DFT results

r²SCAN+U gives Fe3MgO13P3 (P21/m) a hole effective density of states (Nv) at 300 K of 1.3e+20 per cm³, an energy separation to the next valence band of the same spin of 0.00 eV and a separation of the valence-band edges of the two spin channels of 0.05 eV.
r²SCAN+rVV10 gives NaTlNpBr6 (P-31c) a hole effective density of states (Nv) at 300 K of 2.8e+19 per cm³, an energy separation to the next valence band of the same spin of 0.00 eV and a separation of the valence-band edges of the two spin channels of 0.06 eV.
r²SCAN+rVV10 predicts that Ba3CeS6Ti (R-3c) has a hole effective density of states (Nv) at 300 K of 4.6e+20 per cm³, an energy separation to the next valence band of the same spin of 0.01 eV and a separation of the valence-band edges of the two spin channels of 0.49 eV.
r²SCAN predicts that K2O6PuSr2 (C2/m) has a hole effective density of states (Nv) at 300 K of 8.6e+20 per cm³, an energy separation to the next valence band of the same spin of 0.83 eV and a separation of the valence-band edges of the two spin channels of 1.43 eV.